Simulation summary

crystal & symmetry & method & polycrystalline transverse sound velocity [km s⁻¹] & elastic Debye temperature θD [K] \\
\hline
orthorhombic MnFe₃Co₂Ni₂ & C222 & MEAM (force field) & 2.827 & 419.0 \\